First-principles data

| Crystal | Symmetry | Method | Atomic volume [A^3/atom] |
|---|---|---|---|
| BIn2P3 | #119 | LAK | 21 |
| calcium cadmium oxide Ca3CdO4 | #221 | PBEsol | 13 |